DFT results

A Zn atom (bonded to 5 O; 2.28 Å from the defect) at an O vacancy (charge +2; the missing O was bonded to 1 In, 1 Ga and 2 Zn; nearest metals Ga at 2.3 Å, Zn at 2.3 Å, Zn at 2.5 Å, In at 2.6 Å and Zn at 3.1 Å) in non-crystalline In–Ga–Zn oxide with [In]:[Ga]:[Zn] = 3:2:1 was studied in r²SCAN (remark: such values missed their lab check; a learned potential made the glass), where its quadrupole coupling C_Q of ⁶⁷Zn equals 21.0 MHz and its field-gradient asymmetry η equals 0.36.
Within HSE06 on r²SCAN geometries, a Zn atom (bonded to 4 O; 2.35 Å from the defect) at interstitial H (charge +1; as a hydroxyl; nearest metals Zn at 2.4 Å, Ga at 2.4 Å, In at 2.6 Å, In at 2.6 Å and In at 2.7 Å) in non-crystalline In–Ga–Zn oxide with [In]:[Ga]:[Zn] = 1:2:1 (remark: such values missed their lab check; a learned potential made the glass) is found to have a quadrupole coupling C_Q of ⁶⁷Zn of 25.1 MHz.
A Zn atom (bonded to 4 O; 3.38 Å from the defect) (the higher in coupling of 2 such) at interstitial H (charge -1; as H on metal; nearest metals Zn at 1.7 Å, Zn at 1.8 Å, Zn at 2.4 Å, Zn at 3.0 Å and Zn at 3.3 Å) in amorphous In-Zn oxide (In:Zn = 1:3) was studied in r²SCAN (remark: such values missed their lab check; a learned potential made the glass; it may ionize in a larger cell; usually not the lowest form at this charge), where its quadrupole coupling C_Q of ⁶⁷Zn equals 37.3 MHz and its field-gradient asymmetry η equals 0.60.
A Zn atom (neighbours O at 1.85, 1.90 and 1.94 Å; nearest metal Ga at 2.98 Å; 2.41 Å from the defect) at an O vacancy (charge +2; the missing O was bonded to 2 Ga and 1 Zn; nearest metals Ga at 1.6 Å, Ga at 2.0 Å, Zn at 2.4 Å, Ga at 3.3 Å and Zn at 3.3 Å) in amorphous In-Ga-Zn oxide (In:Ga:Zn = 1:3:6) was studied in HSE06 on r²SCAN geometries (remark: such values missed their lab check; a learned potential made the glass; includes a lasting rearrangement of the glass), where its quadrupole coupling C_Q of ⁶⁷Zn equals 57.3 MHz and its field-gradient asymmetry η equals 0.19.
Within LAK on r²SCAN geometries, a Zn atom (bonded to 4 O at 1.90 to 2.21 Å) in a-GaZnO (Ga:Zn = 1:2) (pristine structure from quench run 3) (remark: such values missed their lab check; a learned potential made the glass; the sign means little, as η is near 1) is found to have a quadrupole coupling C_Q of ⁶⁷Zn of -26.0 MHz.
Within r²SCAN, a Zn atom (bonded to 4 O; 3.87 Å from the defect) at interstitial H (charge +1; as a hydroxyl; nearest metals Zn at 2.5 Å, Zn at 2.5 Å, In at 2.6 Å, Zn at 2.9 Å and Zn at 2.9 Å) in a-InZnO (In:Zn = 1:1) (remark: such values missed their lab check; a learned potential made the glass) is found to have a quadrupole coupling C_Q of ⁶⁷Zn of 26.2 MHz and a field-gradient asymmetry η of 0.73.
Within LAK on r²SCAN geometries, a Zn atom (bonded to 4 O at 2.01 to 2.08 Å) in a-InZnO (In:Zn = 2:1) (pristine structure from quench run 5) (remark: such values missed their lab check; a learned potential made the glass) is found to have a quadrupole coupling C_Q of ⁶⁷Zn of 19.8 MHz.
Within HSE06 on r²SCAN geometries, a Zn atom (bonded to 5 O; 3.50 Å from the defect) at an O vacancy (charge +2; the missing O was bonded to 1 In, 1 Ga and 2 Zn; nearest metals Zn at 2.2 Å, Ga at 2.3 Å, Zn at 2.4 Å, In at 2.6 Å and Zn at 3.4 Å) in non-crystalline In–Ga–Zn oxide with [In]:[Ga]:[Zn] = 2:1:3 (remark: such values missed their lab check; a learned potential made the glass) is found to have a quadrupole coupling C_Q of ⁶⁷Zn of 15.7 MHz.
Within LAK on r²SCAN geometries, a Zn atom (bonded to 4 O; to 5 O without the defect; 2.52 Å from the defect) at an O vacancy (charge 0; the missing O was bonded to 2 Ga and 2 Zn; nearest metals Ga at 1.6 Å, Ga at 1.8 Å, Zn at 2.5 Å, Zn at 2.6 Å and Zn at 2.8 Å) in a-GaZnO (Ga:Zn = 2:1) (remark: such values missed their lab check; a learned potential made the glass; the sign means little, as η is near 1) is found to have a quadrupole coupling C_Q of ⁶⁷Zn of 27.4 MHz.
Within r²SCAN, a Zn atom (bonded to 5 O; 3.97 Å from the defect) at interstitial H (charge +1; as a hydroxyl; nearest metals Ga at 2.4 Å, Zn at 2.6 Å, Zn at 2.6 Å, Ga at 2.6 Å and Zn at 2.7 Å) in a-GaZnO (Ga:Zn = 1:1) (remark: such values missed their lab check; a learned potential made the glass) is found to have a quadrupole coupling C_Q of ⁶⁷Zn of 20.2 MHz and a field-gradient asymmetry η of 0.39.
A Zn atom (bonded to 4 O at 1.95 to 2.14 Å) in a-InZnO (In:Zn = 1:2) (pristine structure from quench run 7) was studied in LAK on r²SCAN geometries (remark: such values missed their lab check; a learned potential made the glass), where its quadrupole coupling C_Q of ⁶⁷Zn equals 24.4 MHz.
A Zn atom (neighbours O at 1.96, 1.98 and 2.03 Å; H at 1.65 Å; nearest metal In at 3.13 Å; 1.65 Å from the defect) at an O vacancy holding one H (charge -1; as H on metal; the missing O was bonded to 2 In and 1 Zn; nearest metals In at 1.5 Å, In at 1.8 Å, Zn at 2.1 Å, Ga at 3.3 Å and Zn at 3.5 Å) in a-InGaZnO4 at a low density of 5.24 g/cm³ was studied in HSE06 on r²SCAN geometries (remark: such values missed their lab check; a learned potential made the glass; it may ionize in a larger cell; metals trap two of the electrons, and in HSE06 such forms are almost never as stable as charge +1), where its quadrupole coupling C_Q of ⁶⁷Zn equals 13.8 MHz and its field-gradient asymmetry η equals 0.56.
A Zn atom (bonded to 5 O at 1.97 to 2.45 Å) in non-crystalline In–Ga–Zn oxide with [In]:[Ga]:[Zn] = 1:1:2 (pristine structure from quench run 7) was studied in r²SCAN with semicore states (remark: such values missed their lab check; a learned potential made the glass), where its quadrupole coupling C_Q of ⁶⁷Zn equals 18.0 MHz.
A Zn atom (bonded to 5 O; 3.57 Å from the defect) at interstitial H (charge -1; as H on metal; nearest metals Zn at 1.6 Å, Zn at 1.7 Å, In at 3.1 Å, In at 3.4 Å and Zn at 3.4 Å) in amorphous In-Ga-Zn oxide (In:Ga:Zn = 5:1:6) was studied in LAK on r²SCAN geometries (remark: such values missed their lab check; a learned potential made the glass; usually not the lowest form at this charge; includes a lasting rearrangement of the glass), where its quadrupole coupling C_Q of ⁶⁷Zn equals -24.3 MHz.
A Zn atom (bonded to 5 O; to 4 O without the defect; 2.41 Å from the defect) at interstitial H (charge -1; as a hydroxyl; nearest metals Zn at 2.4 Å, Zn at 2.4 Å, Zn at 2.7 Å, Zn at 2.7 Å and Zn at 3.0 Å) in a-InZnO (In:Zn = 1:5) was studied in r²SCAN (remark: such values missed their lab check; a learned potential made the glass; it may ionize in a larger cell; metals trap two of the electrons, and in HSE06 such forms are almost never as stable as charge +1; includes a lasting rearrangement of the glass), where its quadrupole coupling C_Q of ⁶⁷Zn equals -7.3 MHz and its field-gradient asymmetry η equals 0.31.
Within LAK on r²SCAN geometries, a Zn atom (bonded to 4 O at 1.92 to 2.10 Å) in amorphous In-Ga-Zn oxide (In:Ga:Zn = 1:1:4) (defect-free, quenched sample 5) (remark: such values missed their lab check; a learned potential made the glass) is found to have a quadrupole coupling C_Q of ⁶⁷Zn of 23.5 MHz.